First-principles data

When a Pt₈Co₃(112) slab (C2/m) is calculated with r²SCAN, the specific surface energy is 1.87 J m-2.

We ran r2SCAN+rVV10 on InSb₂Te (P4/mmm) and found that its magnetic moment is 0.00 μB/atom.